TASK gives a (111)-oriented surface of I6 Rb2 Re1 [Fm-3m] (19.4 Å slab) (remark: not the ground state) an ionization potential of 5.85 eV.
HSE06 gives ordered Rb0.25K0.75CO [Amm2] a calculated band gap of 3.43 eV.
vdW-DF3-opt2 gives the (100) surface of CaNiRuGe2 [I-4m2] (6.0 Å film) a density of states within about 0.2 eV of the Fermi level of 0.696 states/eV per atom.
r2SCAN gives ordered CsRb0.5KLi0.5Bi [R3m] (remark: doubtful) a hole mass (harmonic mean over directions) of 1.278 m_e.
LDA predicts that a (100)-oriented surface of Cu1 In1 Sn1 [P4/nmm] (6.7 Å slab) (remark: doubtful: it includes the strain energy of another functional's geometry) has a surface energy of 0.81 J/m².
PBEsol gives Ca1 Ga3 Ru2 [Cmcm] a volume of 17.8 Å³ per atom.
r2SCAN predicts that substitutional Ag on the Cu site in Cu2 O3 Sr1 [Cmmm] (1-in-12 replacement) has a lattice constant a of 3.969 Å, a lattice constant b of 11.54 Å, a lattice constant c of 3.501 Å, a mean distance from the doped site to its 4 nearest neighbours of 2.106 Å and a change in volume per atom of 1.340 %.
GAM predicts that substitutional Co on the Ti site in n = 2 Ruddlesden–Popper Sr3Ti2O7 (1-in-4 replacement) (remark: doubtful: the moment doesn't fit the electron count, so bands are partly filled on this k-mesh) has a net spin moment of the cell of 1.128 μB and a largest spin moment on one atom of 0.960 μB.